Simulation summary

| crystal | space group | case | method | remark | result |
|---|---|---|---|---|---|
| Be₂Zn₂STe₃ | Pmm2 | - | DFT-LDA | - | hole effective mass mh* harmonically averaged over directions 0.278 mₑ |
| Cs₂Hg₂Se₃ | C2/m | - | HLE17 | doubtful | hole effective mass mh* harmonically averaged over directions 0.916 mₑ |
| TiNiCl6 | P-31m | - | rev-vdW-DF2 | doubtful | hole effective mass mh* harmonically averaged over directions 1.393 mₑ |
| FeSi₂C₆P₆ | P-31m | - | rVV10 | doubtful | hole effective mass mh* harmonically averaged over directions 0.150 mₑ |
| magnesium scandium selenide | I-4 | - | DFT (r2SCAN) | - | hole effective mass mh* harmonically averaged over directions 3.320 mₑ; shear modulus (VRH average) 9.63 GPa; E_Hill 25.60 GPa; elastic stiffness c11 30.79 GPa; elastic stiffness c12 21.38 GPa |
| InB3N4 | Cm | - | DFT (r2SCAN) | doubtful | hole effective mass mh* harmonically averaged over directions 0.698 mₑ |
| YInSe3 | R3m | - | DFT-LDA | - | hole effective mass mh* harmonically averaged over directions 0.443 mₑ |
| K2Li4UO6 | P-3m1 | - | r²SCAN+D3(BJ)-ATM | - | hole effective mass mh* harmonically averaged over directions 2.249 mₑ |
| Si₂H₇NS | Cc | - | rVV10 | doubtful | hole effective mass mh* harmonically averaged over directions 1.856 mₑ |
| Tl₂NbSCl₅ | I4mm | - | BLYP | - | hole effective mass mh* harmonically averaged over directions 3.324 mₑ |
| C7H6N4Se | P-1 | - | optB88-vdW | doubtful | hole effective mass mh* harmonically averaged over directions 2.287 mₑ |
| NaLiBeGeSe4 | I-4 | -0.5% uniaxial strain along [001] | DFT (PBEsol) | - | hole effective mass mh* harmonically averaged over directions 0.648 mₑ; elastic strain energy 0.030 meV atom⁻¹; uniaxial stress σ (positive in tension) -0.065 GPa |
| RaAgSCl | P4/nmm | - | DFT (PBEsol) | - | hole effective mass mh* harmonically averaged over directions 1.308 mₑ; shear modulus (VRH average) 15.96 GPa; E_Hill 42.67 GPa; elastic stiffness c11 62.52 GPa; elastic stiffness c12 30.41 GPa |
| Al₆MoO₁₂ | R-3 | - | hybrid DFT (HSE06) | doubtful | hole effective mass mh* harmonically averaged over directions 1.005 mₑ |
| Cd₂Mg₄Se₃Te₃ | P3m1 | - | MS-B86bl | - | hole effective mass mh* harmonically averaged over directions 0.376 mₑ |
| Li₁₀Zn₄O₉ | P4₂/nmc | - | r²SCAN+D3(BJ)-ATM | - | hole effective mass mh* harmonically averaged over directions 2.062 mₑ |